imiterite (Ag2HgS2)
functional: PET-MAD-S 1.6 (machine-learned potential)
E_form: -0.17 eV atom⁻¹